First-principles data

| Formula | Case | Functional | Remark | Energy relative to 0.875 perovskite CaTiO3 + 0.125 rock-salt CaO [meV per formula unit] |
|---|---|---|---|---|
| perovskite CaTiO$_{3}$ with 1 V_Ti + 2 V_O per 8 f.u. | most favorable arrangement found, no external stress | DFT (PBEsol) | not checked against measurements | 388.1 |